[PBEsol ΔSCF on r2SCAN+rVV10 geometries] OH-terminated amorphous Al₂O₃ (7.2 OH nm⁻²), C atom (bonded to 2 H, O and C) of intact adsorbed BuOH, θ = 0.90 nm⁻² (remark: one small patch, and a learned potential made the glass; the surface is metastable, as it has a lower form): core-level C 1s binding energy (from the vacuum level of the adsorbate-free surface, calibrated to one measured line) = 292.30 eV
[r2SCAN ΔSCF on r2SCAN+rVV10 geometries] (101) face of alpha-cristobalite SiO₂ carrying 4.9 hydroxyls per square nanometre as single silanols, C atom (bonded to 2 H, and to O and Si of the surface) of intact adsorbed CH2, θ = 0.61 nm⁻² (remark: its lab check passed, but had no case like this; at best metastable, as a reacted form is lower): core-level C 1s binding energy (from the vacuum level of the adsorbate-free surface, calibrated to one measured line) = 291.32 eV
[PBEsol ΔSCF on r2SCAN+rVV10 geometries] Mo(110)-(2×1) with 0.5 ML of O in threefold hollow sites, C atom (in C5MoO5; bonded to O and Mo, and to 3 Mo of the surface) of reacted Mo(CO)6 (split into C5MoO5 (on Mo and O) and CO (on Mo)), θ = 0.89 nm⁻² (remark: its lab check passed, but had no case like this; other products may be lower): core-level C 1s binding energy (from the Fermi level, calibrated to one measured line) = 284.98 eV
[r2SCAN ΔSCF on r2SCAN+rVV10 geometries] Ru(0001), with a full layer of H in fcc hollows, C atom (bonded to 3 H and C) of intact adsorbed BuNH2, coverage 0.99 per nm² (remark: its lab check passed, but had no case like this; the hole is probably overscreened in this small cell): core-level C 1s binding energy (from the Fermi level, calibrated to one measured line) = 284.96 eV
[PBEsol ΔSCF on r2SCAN+rVV10 geometries] Si(100)-(2×1), with one H on each dimer atom, C atom (in C7H10Ru; bonded to 3 C and Ru) of the adsorbed product of the step Si-H* + Ru(EtCp)(dmpd) → Si-Ru(EtCp)* + Hdmpd (dmpd = 2,4-dimethylpentadienyl), coverage 0.85 per nm² (remark: its lab check passed, but had no case like this; the product may have lower forms; less sure, as electrons probably drifted into a level that the hole pulls down): core-level C 1s binding energy (from the vacuum level of the adsorbate-free surface, calibrated to one measured line) = 289.84 eV
[PBEsol ΔSCF on r2SCAN+rVV10 geometries] clean (111) surface of copper, C atom (in C8H8O2Ru; bonded to O and Ru, and to Cu of the surface; one of 2 alike) of reacted tricarbonyl(1,3-cyclohexadiene)ruthenium (split into C8H8O2Ru (on Cu) and CO (on Cu)), θ = 1.14 nm⁻² (remark: its lab check passed, but had no case like this; other products may be lower): core-level C 1s binding energy (from the Fermi level, calibrated to one measured line) = 286.15 eV
[r2SCAN ΔSCF on r2SCAN+rVV10 geometries] (2×2) phase of fcc-site O on Ir(111) at 1/4 ML coverage, C atom (in C2H5; bonded to 2 H and C, and to Ir of the surface) of reacted ZnEt2 (split into C2H5Zn (on Ir) and C2H5 (on Ir)), θ = 0.98 nm⁻² (remark: its lab check passed, but had no case like this; other products may be lower): core-level C 1s binding energy (from the Fermi level, calibrated to one measured line) = 282.69 eV
[RPBE ΔSCF on r2SCAN+rVV10 geometries] clean RuAl(110) surface, C atom (in CH3; bonded to 3 H, and to 2 Ru of the surface) of reacted SiMe3(NHSiMe3) (split into C5H16NSi2 (on Ru) and CH3 (on Ru)), θ = 1.00 nm⁻² (remark: its lab check passed, but had no case like this; other products may be lower): core-level C 1s binding energy (from the Fermi level, calibrated to one measured line) = 283.94 eV
[r2SCAN ΔSCF on r2SCAN+rVV10 geometries] (1̄11)-oriented monoclinic HfO₂ after surface hydroxylation (2.3 × 10¹⁴ terminal and 2.3 × 10¹⁴ bridging OH groups/cm²), C atom (in C3H8HfN; bonded to 3 H and C) of the adsorbed product of the step O-H* + (O)2Hf(NEtMe)2* → (O)3Hf(NEtMe)* + HNEtMe (earlier: Hf(NEtMe)4 binds at O-H and loses NEtMe as HNEtMe, then the grafted group loses NEtMe as HNEtMe to another O-H), θ = 0.76 nm⁻² (remark: its lab check passed, but had no case like this; the product may have lower forms): core-level C 1s binding energy (from the vacuum level of the adsorbate-free surface, calibrated to one measured line) = 290.13 eV